DFT results

## InGaZnO4 (amorphous, quench rate = 3 K/ps), O atom (bonded to 2 Ga and 2 Zn; 2.79 Å from the defect) at an O vacancy holding one H (charge +1; as H on metal; the missing O was bonded to 2 In, 1 Ga and 1 Zn; nearest metals Ga at 1.6 Å, Zn at 2.0 Å, In at 2.2 Å, In at 2.6 Å and Zn at 3.3 Å)
r²SCAN results
remark: not checked against measurements; a learned potential made the glass; without the cell's charged background, about 0.2 eV higher per unit of positive charge; with the core hole its sign may differ
O 1s binding energy shift without final-state effects, relative to the O average in the defect-free film: 0.57 eV
initial-state O 1s core-level shift (CLS) from the same atom's binding energy in the pristine structure: 0.15 eV